| formula | system | functional | remark | reverse barrier [eV] |
|---|---|---|---|---|
| otherwise bare Si0.5Ge0.5(001)-2×1 surface, biaxially strained by −2.0% to match the in-plane lattice of Si | reaction Si2H5* → SiH2* + SiH3* (decomposition of an adsorbed fragment; the group's SiH3 moves to a surface Si atom that is two bonds from its site, and its Si atom bonds to a surface Ge atom that is two bonds from its site) at the two atoms of one dimer (Si-Si2H5 and Si-H), in-plane supercell area 2.36 nm² | rev-vdW-DF2//r2SCAN+rVV10 | r2SCAN+rVV10 missed its lab check on barriers; a lower path may exist; one random arrangement of the alloy; other bonds change too; the product isn't quite the equation's; the reference surface isn't in its lowest form | 0.22 |
| α-cristobalite SiO2(101) with 4.9 single silanols per nm² | etch step (*O)3SnF + HF(g) → (*O)2SnF2···*OH (HF adding across the Sn-O back bond; Sn in place of the reacting Si atom), 1.63 nm² cell | HSE06-D3(BJ)//r2SCAN+rVV10 with a ωB97M-V cluster correction | r2SCAN+rVV10 missed its lab check on barriers; the product has a lower form | 0.58 |